Calculated properties

Compound & Space group & System & Functional & Remark & Result & expt. \\
\hline
HfZrO$_{4}$ & I4$_{1}$/a, tetragonal & (110) surface, film 7.1 angstroms in thickness & PET-OMat-S+D3(BJ) (machine-learned potential) & - & surface energy 1.36 J m-2 & - \\
Ni2GeSi & Pmc21 & (010) surface, 5.8 Å film & GGA-PBEsol & - & E$_{vac}$ − E$_{F}$ 4.43 eV & - \\
GeSi3 & P3m1 & - & GGA-PBEsol & doubtful: it includes the strain energy of another functional's geometry & ΔE$_{f}$ 0.03 eV atom⁻¹ & - \\
1T-NiTe$_{2}$ & P$\bar{3}$m1, trigonal & (10$\bar{1}$0) surface, film 10.0 angstroms in thickness & GGA-PBE & - & N(E) within ~0.2 eV of E$_{F}$ 0.575 states/eV per atom & - \\
B2 NiAl & - & (110) surface, film 16.4 angstroms in thickness & GGA-PBEsol & - & N(E) within ~0.2 eV of E$_{F}$ 0.495 states/eV per atom & - \\
In$_{2}$Ga$_{2}$AlP$_{4}$As & Cm, monoclinic & - & B3LYP & - & calculated band gap 2.18 eV & - \\
TiCoSi & Pnma, orthorhombic & (010) surface, film 7.3 angstroms in thickness & LDA & doubtful: it includes the strain energy of another functional's geometry & surface energy 3.16 J m-2 & - \\
zinc blende GaP & F$\bar{4}$3m, cubic & $\mathrm{V_{Ga}}^{0}$, 32-atom supercell & GGA-PBE & doubtful: the moment doesn't fit the electron count, so bands are partly filled on this k-mesh & calculated widest band gap in the vicinity of the Fermi level 1.228 eV; calculated energy gap between occupied and unoccupied states 0.000 eV & GaP (F-43m): band gap 2.25 eV (p-type) \\